Simulation summary

β-Ga₂O₃ (C2/m, No. 12), N in an interstitial position (Nᵢ), charge +3, atom: Ga with 5 O at 1.89 to 2.04 Å, 4.1 Å from the defect | HSE06 ΔSCF on r²SCAN geometries (remark: such values missed their lab check, which had only other elements; metastable, as the same atoms form a lower defect) | core-level Ga 2p binding-energy shift (relative to the same site in the perfect crystal): 1.32 eV | core-level Ga 2p binding-energy shift (relative to the mean over Ga's sites in the perfect crystal): 1.28 eV